monoclinic Zn$_2$Sn$_2$AsP$_3$ in C2, hole transport / HSE06+SOC / peak relaxation-time-normalized power factor at 300 K: 11 ×10¹⁰ W/(m K² s) / peak relaxation-time-normalized power factor at 600 K: 36 ×10¹⁰ W/(m K² s) / peak relaxation-time-normalized power factor at 900 K: 66 ×10¹⁰ W/(m K² s)
rhombohedral Zn$_2$Fe$_3$RhO$_8$ in R$\bar{3}$m / r²SCAN+U / E_above_hull: 0.0 meV per atom / density: 5.81 g/cm^3